Computed values

According to r²SCAN-L, Cr1 Rh3 (space group P6$_{3}$/mmc, #194) (remark: doubtful: it includes the strain energy of another functional's geometry) has a formation enthalpy of -0.09 eV/atom.